According to DFT-PBEsol, Al2Be2NP5Si2 in P1 has an electron band mass of 0.45 mₑ.